Computed values

An In atom (bonded to 5 O at 2.04 to 2.29 Å) in indium zinc oxide (amorphous, 5 In per 1 Zn) (defect-free, quenched sample 7) was studied in HSE06 on r2SCAN geometries (remark: such values missed their lab check, which had only other elements; a learned potential made the glass), where its ¹¹⁵In NQCC (C_Q) equals 231 MHz.